Calculated properties

- Y2CuS in P21/m: r2SCAN V/N 21.6 Å3/atom